- (10-10) Be1 C3 Mg1 Si2 surface (P63/mmc): r²SCAN WF 3.85 eV
- Ge1 Na2 S3 (Aea2): r²SCAN density ρ 2.54 g/cc, energy relative to competing phases -9 meV atom⁻¹, atomization energy per atom 3.47 eV per atom [measured: Ge1 Na2 S3 (monoclinic, P21/c): density = 2.51 g/cm³]
- (112) Ir2 Sb2 Ta1 Y1 surface (I-42d): r²SCAN (remark: may be polar) surface formation energy 1.66 J/m2
- Cu3Au-type Ni3Sn: GGA-PBEsol heat of formation -0.22 eV per atom [measured: Ni3Sn (MgCd3 type, P63/mmc): formation enthalpy = -24.6 kcal/mol, or -0.267 eV/atom (298 K)]
- Sn1 Te4 Y2 (P4/mmm): r²SCAN+rVV10 heat of formation -1.11 eV per atom
- Ge1 O3 V1 (R-3): r²SCAN+U shear modulus 105 GPa, E 270 GPa
- diphosphorus trisulfide (P21/c): r²SCAN+rVV10 total magnetic moment per atom 0.00 Bohr magnetons per atom
- Pt5 S4 Se1 (P42/m): r²SCAN total magnetic moment per atom 0.00 Bohr magnetons per atom
- Ga3 Ge1 Mg3 Ni8 Zr1 (Pm-3m): r²SCAN volume per atom 12.9 Å³/atom
- Ba1 S8 (C2): r²SCAN volume per atom 28.4 Å³/atom
- As1 P1 Sr1 Th1 (F-43m): r²SCAN+rVV10 density ρ 6.23 g/cc, energy relative to competing phases 3 meV atom⁻¹, atomization energy per atom 5.33 eV per atom
- VGe (Cmcm), no spin: r²SCAN density ρ 6.39 g/cc, atomization energy per atom 4.29 eV per atom, density of states at the Fermi energy 0.583 per eV per atom
- Ca1 Sn1 Te2 (P4/nmm): r²SCAN+rVV10 bulk modulus K 44 GPa
- Ni1 O4 Pd3 (Pmna), temperature: 300: Boltzmann equation in r²SCAN+U (remark: without scattering by spins) average lattice thermal conductivity at 300 K (r2SCAN+U) 35.7 W m⁻¹ K⁻¹, smallest principal value of the lattice thermal conductivity tensor at 300 K from the Boltzmann transport equation with r²SCAN+U 30.76 W m⁻¹ K⁻¹, ratio of maximum to minimum directional lattice thermal conductivity at 300 K from the Boltzmann transport equation with r2SCAN+U 1.33
- B4 N4 Zn1 (P-6m2): r²SCAN+rVV10 shear modulus 87 GPa, E 211 GPa
- Mg3HgTe4 (P-4m2): r²SCAN+rVV10 density ρ 4.83 g/cc, energy relative to competing phases 8 meV atom⁻¹, atomization energy per atom 2.83 eV per atom
- (001) Cd3 Te4 Tl2 surface (Ibam): r²SCAN ionization potential 4.47 eV
- Rb2Cu2SiSe4 (Ibam), temperature: 300: Boltzmann equation in PET-MAD, on a structure that the potential relaxed and DFT didn't proportion of lattice thermal conductivity due to interband phonon tunnelling at 300 K (Boltzmann transport, machine-learned interatomic potential) 27.30 %, 4ph share of the total scattering rate of heat-carrying phonons at 300 K (phonon BTE with an ML potential) 16.4 %, thermal-conductivity-weighted median phonon mean free path at 300 K from the BTE with a machine-learning interatomic potential 7.3 nm, lattice contribution to the a-axis thermal conductivity at 300 K (MLFF + BTE) 0.63 W m⁻¹ K⁻¹, MLIP-based phonon thermal conductivity in the b direction at 300 K from Boltzmann transport theory 0.60 W m⁻¹ K⁻¹, κL along c at 300 K (MLIP-BTE) 0.50 W m⁻¹ K⁻¹
- Ag2 Cu1 Ta1 Te4 (P-42m), temperature: 600, bands: hse06, carriers: holes, doping: 19: perturbation theory (r²SCAN) AMSET input high-frequency relative permittivity 7.0
- O3 Sn1 Ti1 (P-31c): r²SCAN heat of formation -2.54 eV per atom
- distrontium iridium tetroxide (P-62m): r²SCAN density ρ 7.54 g/cc, energy relative to competing phases 72 meV atom⁻¹, atomization energy per atom 5.28 eV per atom
- Bi1 Cs2 Na1 (P63/mmc), temperature: 300: Boltzmann equation in PET-MAD, on a structure that the potential relaxed and DFT didn't proportion of lattice thermal conductivity due to interband phonon tunnelling at 300 K (Boltzmann transport, machine-learned interatomic potential) 4.55 %, 4ph share of the total scattering rate of heat-carrying phonons at 300 K (phonon BTE with an ML potential) 23.9 %, thermal-conductivity-weighted median phonon mean free path at 300 K from the BTE with a machine-learning interatomic potential 13.6 nm, lattice contribution to the a-axis thermal conductivity at 300 K (MLFF + BTE) 0.87 W m⁻¹ K⁻¹, MLIP-based phonon thermal conductivity in the b direction at 300 K from Boltzmann transport theory 0.87 W m⁻¹ K⁻¹, κL along c at 300 K (MLIP-BTE) 0.78 W m⁻¹ K⁻¹
- Ca5 O24 Pb3 Zr8 (R3): r²SCAN volume per atom 13.7 Å³/atom
- skutterudite Ge3Ir2Se3: DD-RSH-CAM with spin-orbit coupling calculated DD-RSH-CAM minimum direct gap minus fundamental gap 0.07 eV
- Ag1 I1 Mo1 O6 (P-421m): r²SCAN+rVV10 volume per atom 14.2 Å³/atom
- Zr2Nb3MoB12 (P6/mmm), spin-orbit: if heavy: isotropic Eliashberg theory in r²SCAN superconducting Tc within the isotropic approximation to Eliashberg theory 10.3 K
- Hg1 P2 (Pna21), temperature: 600, bands: hse06, carriers: holes, doping: 19: AMSET without the carriers' screening of phonons (r²SCAN's bands fitted to HSE06's, with spin-orbit coupling) AMSET thermopower at 600 K for 10¹⁹ cm⁻³ hole doping 442 μV K⁻¹, maximum p-type power factor at 600 K from AMSET 24.8 μW/(cm K²), doping-optimised p-type AMSET power factor along the most favourable axis at 600 K 34.7 μW/(cm K²), AMSET p-type PF_best/PF_worst at 600 K and the optimal doping for the best axis 2.9, figure of merit zT at 600 K and optimal hole doping, using an assumed value of κl 0.86
- silver bismuth selenide (Fd-3m), temperature: 600, bands: hse06, carriers: electrons, doping: 19: strained cells' levels (r²SCAN, without spin-orbit coupling) conduction-band deformation potential 3.0 eV
- Be1 Mg1 O8 Ti2 V2 (Cmc21): r²SCAN+U with independent particles and r²SCAN+U's gap, where absorption reaches 1 per μm photon energy at which the absorption coefficient reaches 1 μm⁻¹ 1.01 eV
- Cd2AsI (I-42d): G0W0@r²SCAN (with r²SCAN's spin-orbit coupling added) calculated min. direct gap (G0W0, incl. SOC) 1.51 eV, calculated Eg,dir − Eg (G0W0+SOC) 0.00 eV
- (100) Au1 O2 Rb1 surface (Pmmm): r²SCAN ionization potential 2.89 eV
- Ba2 I1 P1 (R-3m), temperature: 300, bands: hse06, carriers: holes, doping: 19: strained cells' stresses (r²SCAN+rVV10) longitudinal modulus used as AMSET input 52 GPa